{"compound": "monoclinic Tl₃NpBr₇", "space_group": "Cm", "method": "r²SCAN+rVV10", "electron mass (at 2° from [101]) [m_e]": 8.7, "electron mass (along b) [m_e]": 28}
{"compound": "alpha-copper arsenate", "space_group": "P2₁/c", "method": "r²SCAN", "electron mass (at 13° from a) [m_e]": 10, "electron mass (along b) [m_e]": 14}
{"compound": "tetragonal InHCl", "space_group": "I4/mmm", "method": "r²SCAN+rVV10", "electron mass (in the ab plane) [m_e]": 0.49, "electron mass (along c) [m_e]": 3.9}
{"compound": "orthorhombic BaLaAgTe₃", "space_group": "Cmcm", "method": "r²SCAN+rVV10", "electron mass (along a) [m_e]": 0.41, "electron mass (along b) [m_e]": 0.99, "electron mass (along c) [m_e]": 1.0}
{"compound": "rhombohedral Mg₃IrO₆", "space_group": "R3̄", "method": "r²SCAN", "electron mass (in the ab plane) [m_e]": 2.5, "electron mass (along c) [m_e]": 2.3}
{"compound": "rhombohedral RbLuPo₂", "space_group": "R3̄m", "method": "r²SCAN+rVV10", "electron mass (in the ab plane) [m_e]": 0.38, "electron mass (along c) [m_e]": 0.78}
{"compound": "tetragonal magnesium thiogallate", "space_group": "P4̄2m", "method": "r²SCAN", "electron mass (in the ab plane) [m_e]": 0.25, "electron mass (along c) [m_e]": 0.30}
{"compound": "orthorhombic Ce₃InS₆", "space_group": "P2₁2₁2", "method": "r²SCAN", "electron mass (along c) [m_e]": 0.70, "electron mass (along a) [m_e]": 0.83, "electron mass (along b) [m_e]": 2.6}
{"compound": "Cs2H4TeO6", "space_group": "C2/c", "method": "r²SCAN+rVV10", "electron mass (at 7° from the normal to the ab plane) [m_e]": 0.45, "electron mass (at 7° from a) [m_e]": 0.59, "electron mass (along b) [m_e]": 0.63}
{"compound": "orthorhombic C₆H₄CuN₄O₂", "space_group": "P2₁2₁2₁", "method": "r²SCAN+rVV10", "electron mass (along c) [m_e]": 33}
{"compound": "monoclinic Ti₃SnO₇", "space_group": "P2₁/m", "method": "r²SCAN", "electron mass (along b) [m_e]": 1.3, "electron mass (at 2° from the normal to the bc plane) [m_e]": 15}
{"compound": "monoclinic TmScO₂Se", "space_group": "P2₁/m", "method": "r²SCAN", "electron mass (at 8° from c) [m_e]": 0.60, "electron mass (at 8° from the normal to the bc plane) [m_e]": 1.0, "electron mass (along b) [m_e]": 1.1}
{"compound": "triclinic C₁₇H₁₃BrO₂Se", "space_group": "P1̄", "method": "r²SCAN+rVV10", "electron mass (at 14° from a) [m_e]": 1.4, "electron mass (at 2° from [101]) [m_e]": 2.2, "electron mass (at 2° from the normal to the ac plane) [m_e]": 4.5}
{"compound": "rhombohedral SrCoF₆", "space_group": "R3̄", "method": "r²SCAN+U", "electron mass (in the ab plane) [m_e]": 9.9, "electron mass (along c) [m_e]": 11}
{"compound": "tetragonal Cs₂AgAuH₆", "space_group": "I4/mmm", "method": "r²SCAN", "electron mass (in the ab plane) [m_e]": 0.62, "electron mass (along c) [m_e]": 0.43}
{"compound": "rhombohedral RbAuF₆", "space_group": "R3̄", "method": "r²SCAN", "electron mass (in the ab plane) [m_e]": 10, "electron mass (along c) [m_e]": 8.3}
{"compound": "Na2GeOS2", "space_group": "Cmc21", "method": "r²SCAN", "electron mass (along c) [m_e]": 0.42, "electron mass (along a) [m_e]": 0.42, "electron mass (along b) [m_e]": 0.50}
{"compound": "Cs2HgTe2", "space_group": "I4/mmm", "method": "r²SCAN+rVV10", "electron mass (in the ab plane) [m_e]": 0.91, "electron mass (along c) [m_e]": 0.21}
{"compound": "rhombohedral Ce₃PuO₈", "space_group": "R3̄m", "method": "r²SCAN", "electron mass (in the ab plane) [m_e]": 9.3}
{"compound": "monoclinic CrTiF₅", "space_group": "C2/m", "method": "r²SCAN+U", "electron mass (along c) [m_e]": 3.6, "electron mass (along b) [m_e]": 16}
{"compound": "monoclinic Na₃YI₆", "space_group": "C2", "method": "r²SCAN+rVV10", "electron mass (at 8° from the normal to the bc plane) [m_e]": 1.4, "electron mass (at 8° from c) [m_e]": 1.7, "electron mass (along b) [m_e]": 1.8}
{"compound": "monoclinic NaNO", "space_group": "P2₁/c", "method": "r²SCAN", "electron mass (along b) [m_e]": 4.4, "electron mass (at 13° from [10−1]) [m_e]": 6.1, "electron mass (at 3° from [101]) [m_e]": 12}
{"compound": "monoclinic Tl(HF)₂(AsF₆)F₂", "space_group": "P2₁/c", "method": "r²SCAN+rVV10", "electron mass (along a) [m_e]": 0.51, "electron mass (along b) [m_e]": 0.53, "electron mass (normal to the ab plane) [m_e]": 5.4}
{"compound": "tetragonal C₂₀H₂₀AgF₆N₄P", "space_group": "I4̄", "method": "r²SCAN+rVV10", "electron mass (in the ab plane) [m_e]": 7.9, "electron mass (along c) [m_e]": 2.1}
{"compound": "monoclinic BaSr₇Mo₈O₂₄", "space_group": "P2", "method": "r²SCAN+U", "electron mass (along a) [m_e]": 0.55, "electron mass (along b) [m_e]": 6.8, "electron mass (along c) [m_e]": 23}
{"compound": "monoclinic K₃Mn(AsO₄)₂", "space_group": "C2/m", "method": "r²SCAN+U", "electron mass (along b) [m_e]": 1.1}
{"compound": "rhombohedral Ho₃ScO₆", "space_group": "R3̄", "method": "r²SCAN", "electron mass (in the ab plane) [m_e]": 0.59, "electron mass (along c) [m_e]": 0.50}
{"compound": "rhombohedral Rb₂PbPu₃O₁₂", "space_group": "R3̄m", "method": "r²SCAN", "electron mass (in the ab plane) [m_e]": 7.0}
{"compound": "tetragonal RbK₂SeF", "space_group": "P4/mmm", "method": "r²SCAN+rVV10", "electron mass (in the ab plane) [m_e]": 0.35, "electron mass (along c) [m_e]": 0.27}
{"compound": "monoclinic Na₃Cr₃VO₈", "space_group": "C2", "method": "r²SCAN+U", "electron mass (along b) [m_e]": 2.0, "electron mass (at 2° from c) [m_e]": 9.7}
{"compound": "monoclinic ZnAu₂F₁₂", "space_group": "C2/c", "method": "r²SCAN", "electron mass (at 4° from the normal to the bc plane) [m_e]": 3.2, "electron mass (at 4° from c) [m_e]": 5.9, "electron mass (along b) [m_e]": 7.0}
{"compound": "tetragonal K₅CoO₂Te", "space_group": "P4/mmm", "method": "r²SCAN+rVV10", "electron mass (in the ab plane) [m_e]": 0.83, "electron mass (along c) [m_e]": 1.1}